Calculations on IrRh₃ (#139) with DFT (PBEsol) yield a DOS within ~0.4 eV of EF of 1.193 states/eV per atom. Calculations on vanadium incorporated on the Sr sublattice in Sr₂SnO₄ (#64) (25% V-doped) with DFT (r2SCAN) yield a net magnetic moment of the simulation cell (spin only) of 1 μB and a maximum site-projected spin moment of 0.768 μB.